DFT results

crystal  symmetry  case  functional  density of states within about 0.4 eV of the Fermi level [states/eV per atom]
orthorhombic Hf2Zn3Ga  Pmm2, #25  substitutional Au on the Zn site (Au_Zn) (next to 2 Ga and 1 Zn), 1 in 18  DFT (PBEsol)  0.469
tetragonal PtAgCu3  I4mm, #107  neutral Pt-site vacancy (V_Pt), 45-atom cell  OFR2  0.381